DFT results

Crystal, Space group, System, Method, Remark, Result, measured
ZnSnSb2, F-43m, (110)-oriented surface, r²SCAN+rVV10, -, surface energy 0.5 J/m², -
LaMg2H7, P4_12_12, -, DFT-r2SCAN, -, energy to give off H2 0.80 eV per molecule; mass that the first step gives off as H2 2.07 %, -
WFeSi2, P4/nmm, -, DFT-r2SCAN, -, largest atomic moment 2.14 μB; magnetisation 0.00 T; size of the spin polarisation at Fermi level 0.00 %; lead of parallel spins over the best other order -15 meV per magnetic atom, -
Sr3Sb2, Pnma, no spin, DFT-r2SCAN, -, volume 38 Å³ per atom, -
tetragonal CrB, I4_1/amd, -, DFT-r2SCAN, -, density 6.33 g/cm³; energy above competing phases -60 meV/atom; cohesive energy 5.26 eV/atom; states at Fermi level 0.47 per eV per atom, density 6200 kg/m³ (tetragonal)
Ni2IrO5, P-1, -, r²SCAN+U, the magnetic order is undecided, net moment 0.1 μB per atom, -
Rb2SrCdI6, I4/m, -, r²SCAN+rVV10, -, calculated least direct gap 2.99 eV, -
CeRe4Al2, Cmmm, -, DFT-r2SCAN, -, energy of formation -0.2 eV per atom, -
SrY2NiO5, Pbcm, -, r²SCAN+U, -, largest atomic moment 1.64 μB; magnetisation 0.00 T; lead of parallel spins over the best other order -52 meV per magnetic atom, -
Co2TaTe2, P2/m, no spin, r²SCAN+rVV10, -, energy of formation -0.2 eV per atom, -
WReCo2B2, Pmn2_1, "(103)-oriented surface, no spin", DFT-r2SCAN, -, surface energy 3.5 J/m², -
Au2MoCO6, P-1, -, r²SCAN+rVV10, -, energy of formation -1.2 eV per atom, -
MnFe3Si4, R3, (01-12)-oriented surface, DFT-r2SCAN, -, surface energy 1.9 J/m², -
AgAu5Se3, Imma, -, r²SCAN+rVV10, -, energy of formation 0.0 eV per atom, -
Ca2Cu2Te3, P-1, -, DFT-r2SCAN, -, volume 27 Å³ per atom, -
Zr2MoN4, Pnma, -, "the learned potential PET-MAD, at its own relaxed structure and not DFT's", -, "volume in a learned potential, at its own relaxed structure 10.89 Å³ per atom; formation energy in a learned potential, at its own relaxed structures -1.374 eV per atom; energy above rivals in a learned potential, at its own relaxed structures 19 meV per atom", -